When Cl2V (space group C2/m) (under +1.5% shear between [010] and [001]) is calculated with DFT (LDA), the net spin moment is 0.0 μB/atom.
When VHf3S4Se4 (space group P-3m1) is calculated with DFT-PBE, the net spin moment is 0.1 μB/atom.